First-principles data

Crystal, Symmetry, Method, Computed electronic band gap [eV]
SrBa3S4, R-3m, PBEsol, 2.05
ordered KBr0.2I0.8, "I4/mmm, no. 139", mBEEF, 4.97